First-principles data

Calculations on the reaction [C2H6N]* + Ru(C6H6)(chd) → [C2H6N]Ru(C6H6)* + chd (Ru(C6H6)(chd) = (benzene)(1,3-cyclohexadiene)ruthenium) at a full inhibitor layer of bis(dimethylamino)dimethylsilane (bound by SiMe2(NMe2)2 → SiC4H12N* + C2H6N*; 1.1 per nm²), less one molecule per cell, on bare TiN(100) (1.78 nm² cell, gas at 10 Pa) with transition-state theory on optB88-vdW//r2SCAN+rVV10 (remark: not checked against measurements; from a constrained structure, not a true saddle; its electronic state is in doubt; the final products' energy is unknown; with estimated vibrations) yield a log10 of the net rate per site in s⁻¹ at 150 °C, ignoring competing reactions of -34.0, a log10 of the net rate per site in s⁻¹ at 250 °C, ignoring competing reactions of -27.7 and a log10 of the net rate per site in s⁻¹ at 350 °C, ignoring competing reactions of -23.4.
Calculations on the reaction HfCp(NMe2)3 → C11H22HfN3* + H* (by C-H scission; HfCp(NMe2)3 = (cyclopentadienyl)tris(dimethylamido)hafnium) at a full inhibitor layer of benzotriazole (bound by benzotriazole → C6H5N3*; 2.0 per nm²), less one molecule per cell, on bare W(110) (1.48 nm² cell, gas at 10 Pa) with transition-state theory on r2SCAN+rVV10 (remark: not checked against measurements; assumes that the H is carried off; with estimated vibrations) yield a log10 of the net rate per site in s⁻¹ at 150 °C, ignoring competing reactions of -0.3, a log10 of the net rate per site in s⁻¹ at 250 °C, ignoring competing reactions of 2.3 and a log10 of the net rate per site in s⁻¹ at 350 °C, ignoring competing reactions of 3.6.
With transition-state theory on rev-vdW-DF2//r2SCAN+rVV10, we obtain for the reaction OH* + BuPO3H2 → O2P(OH)Bu* + H2O (BuPO3H2 = butylphosphonic acid) on a-Ta₂O₅ with an OH site density of 4.7 sites/nm² (1.27 nm² supercell, gas pressure 10 Pa) (remark: this method missed its lab check on sticking probabilities; a higher saddle may lie on the way; a lower path may exist; one patch of a glass that a learned potential made; the slab has a lower form; with estimated vibrations) a log10 of the net rate per site in s⁻¹ at 150 °C, ignoring competing reactions of 2.3, a log10 of the net rate per site in s⁻¹ at 250 °C, ignoring competing reactions of 4.2, a log10 of the net rate per site in s⁻¹ at 350 °C, ignoring competing reactions of 4.2 and a log10 of the net rate per site in s⁻¹ at 450 °C, ignoring competing reactions of 4.2.
With transition-state theory on r2SCAN+rVV10, we obtain for the reaction Hf(NMe2)4 → Hf(NMe2)3* + NMe2* (Hf(NMe2)4 = tetrakis(dimethylamido)hafnium) at a full inhibitor layer of ethanethiol (bound by EtSH → C2H5S* + ½ H2; 6.1 per nm²), less one molecule per cell, on bare Cu(111) (1.48 nm² cell, gas at 10 Pa) (remark: not checked against measurements; from a constrained structure, not a true saddle; the final products' energy is unknown; with estimated vibrations) a log10 of the net rate per site in s⁻¹ at 150 °C, ignoring competing reactions of -27.5, a log10 of the net rate per site in s⁻¹ at 250 °C, ignoring competing reactions of -23.3 and a log10 of the net rate per site in s⁻¹ at 350 °C, ignoring competing reactions of -20.4.